Calculated properties

LAK on r2SCAN geometries predicts that an O atom (bonded to 1 Ga and 2 Zn; 3.46 Å from the defect) at an O vacancy holding one H (charge +1; as H on metal; the missing O was bonded to 1 In, 1 Ga and 1 Zn; nearest metals Zn at 1.9 Å, Ga at 2.0 Å, In at 2.2 Å, Ga at 2.6 Å and Ga at 2.9 Å) in InGaZnO₄ (amorphous) (remark: such values missed their lab check; a learned potential made the glass; the sign means little, as η is near 1) has a ¹⁷O quadrupole coupling C_Q (eQV_zz/h) of -3.23 MHz.